PbAg₂Cl₄ (space group C2/m, no. 12)
functional: r2SCAN meta-GGA
effective mass of electrons: 0.75 m_0

Al7P3As4 (space group R3m)
functional: GAM
effective mass of electrons: 0.38 m_0

Zr2Pt2GeSn (space group R3m)
functional: DFT (PBEsol)
effective mass of electrons: 0.95 m_0

Li₂KF₃ (space group Immm, no. 71)
functional: AM05
effective mass of electrons: 0.65 m_0

ZnFeP2O7 (space group P1)
functional: DFT (PBEsol)
remark: doubtful
effective mass of electrons: 7.26 m_0

CdRb₂O₂ (space group I4/mmm, no. 139)
functional: DFT (PBEsol)
effective mass of electrons: 0.63 m_0

Pt₂SnSe₆ (space group C2/m, no. 12)
functional: rVV10
remark: doubtful: the gap is so narrow that the bands may be inverted
effective mass of electrons: 0.39 m_0

K2AsBr5 (space group C2)
functional: r2SCAN meta-GGA
remark: doubtful
effective mass of electrons: 0.76 m_0